Simulation summary

When Ba₃RhC₃N₃ (P6₃/m, hexagonal) is calculated with PET-OMat-S (machine-learned potential), the atomic volume is 22.3 Å³ per atom.
We ran TM on SrRh₂SiGe (I4mm, tetragonal) and found that its atomic volume is 18.0 Å³ per atom.
We ran r2SCAN meta-GGA on RaN2 (C2/c) (+0.75% biaxial strain in the (010) plane) and found that its length of lattice vector a is 7.408 angstrom, its length of lattice vector b is 4.491 angstrom, its lattice parameter c is 7.595 angstrom, its density is 6.914 g cm⁻³, its mean NN distance is 1.733 angstrom and its shortest Ra–neighbor distance in the first coordination shell is 2.740 angstrom.
When RhPd (I41/amd) (+1% uniaxial strain along [001]) is calculated with r2SCAN meta-GGA, the mean density of states in a window of roughly ±0.2 eV centred on E_F is 1.671 states/eV per atom, the Fermi velocity averaged over the Fermi surface is 3.060 10⁵ m/s, the ΔE vs. the undeformed cell is 0.908 meV atom⁻¹ and the uniaxial tensile stress (negative in compression) is 1.946 GPa.
When Sc₂TeSe (P4/mmm, tetragonal) is calculated with DFT (PBEsol) (remark: without LO-TO splitting), the highest-frequency Γ mode without LO–TO splitting is 260 cm-1.
We ran HSE06 hybrid DFT on 2H delafossite cuprous chromite (+1.5% (0001) biaxial strain, out-of-plane dimension fixed) and found that its computed bandgap energy is 3.02 eV. When unstrained CuCrO2 (R-3m) is measured, the band gap is 3.2 eV.
When Cs₂NaMnH₆ (P3̄m1, trigonal) (under biaxial strain of +1.5% in the (0001) plane) is calculated with B1WC, the total magnetic moment per atom is 0.20 μB per atom.
When Pd3NiSn2Sb6 (R-3) is calculated with r2SCAN meta-GGA, the formation energy from the elements is -0.26 eV per atom.
We ran GLLB-SC on hexagonal germania (under uniaxial strain of +1.5% in the [11̄00] direction) (remark: doubtful) and found that its hole effective mass m_h* harmonically averaged over directions is 4.864 m_0.
We ran rev-vdW-DF2 on Ti₂VS₃Se₃ (Cm, monoclinic) and found that its mean distance d_avg of the 6 nearest atoms from the Ti site is 2.514 angstrom.
We ran DFT (PBEsol) on CsRb₃Mg₂Sn₂ (Pm, monoclinic) and found that its density is 3.285 g cm⁻³, its mean NN distance is 3.343 angstrom, its length of lattice vector a is 7.194 angstrom, its length of lattice vector b is 6.659 angstrom, its lattice parameter c is 7.365 angstrom and its β (conventional cell) is 104.6 deg.
We ran r2SCAN meta-GGA on TaSiC₂ (P3m1, trigonal) and found that its computed bandgap energy is 0.00 eV.
When SnGeSTe (Pm, monoclinic) is calculated with HSE06 hybrid DFT, the CBM effective mass is 0.29 m_0.
We ran DFT (PBEsol) on half-Heusler TiPtGe (under biaxial strain of +1.2% in the (110) plane) and found that its atomic volume is 17.5 Å³ per atom.
We ran r2SCAN meta-GGA on SrPt₂SnGe (P4/nmm, tetragonal) and found that its formation energy from the elements is -0.86 eV per atom.
When Zr₃FeSe₆ (R3̄, rhombohedral) is calculated with DFT (PBEsol), the formation energy from the elements is -1.18 eV per atom.
When In₇NAs₆ (R3m, rhombohedral) (under biaxial strain of +1.6% in the (0001) plane) is calculated with MACE-MPA-0 (machine-learned potential), the atomic volume is 28.2 Å³ per atom.
We ran r²SCAN+D3(BJ) on Hg₃GeO₄ (P1, triclinic) (under biaxial strain of -1.5% in the (100) plane) (remark: doubtful) and found that its hole effective mass m_h* harmonically averaged over directions is 1.164 m_0.
We ran PET-OMAD-S (machine-learned potential) on In2Ga2STe5 (Cm) and found that its bulk modulus K is 24 GPa.
When MgZrIrCo (P4̄3m, cubic) is calculated with DFT (PBEsol), the mean density of states in a window of roughly ±0.4 eV centred on E_F is 0.426 states/eV per atom, the spin polarization near E_F is 10.05 % and the largest on-site spin moment is 0.553 Bohr magnetons.
We ran r2SCAN meta-GGA on V5CuCo4 (P4/mmm) (remark: without LO-TO splitting) and found that its highest-frequency Γ mode without LO–TO splitting is 305 cm-1.
We ran HSE06 hybrid DFT on BaTa₄C₆ (P4/mmm, tetragonal) and found that its mean density of states in a window of roughly ±0.4 eV centred on E_F is 0.349 states/eV per atom.
We ran AM05 on Sc2Ag (I4/mmm) (remark: doubtful: it includes the strain energy of another functional's geometry) and found that its formation energy from the elements is -0.13 eV per atom.
When Fe₂Co₃Pd₄ (C2/m, monoclinic) is calculated with DFT (PBEsol), the mean distance d_avg of the 12 nearest atoms from the Pd site is 2.625 angstrom.